Simulation summary

Al3P2As (I-4m2); Hartree-Fock; calculated minimum direct energy gap 8.280 eV
Cu3AsSe4 (P-43m), P = 0.5 GPa; LDA; volume 21.1 Å³/atom
Mg3TiIr4 (P4/mmm); BEEF-vdW; E_f -0.56 eV atom⁻¹
Na2AcBiSe4 (P2/m); r2SCAN+SOC; E_f -1.38 eV atom⁻¹